Computed values

Within DFT-LDA, silver incorporated on the magnesium sublattice in MgMnP (No. 129) (1 out of 8) (remark: doubtful: it includes the strain energy of another functional's geometry) is found to have a substitutional energy of 0.76 eV.